Calculated properties

r²SCAN+rVV10 gives CaAgSeBr (space group R-3m) an E_f of -1.55 eV per atom.

PBEsol gives cubic cadmium peroxide (space group Pa-3) a volume per atom of 12.4 Å³/atom.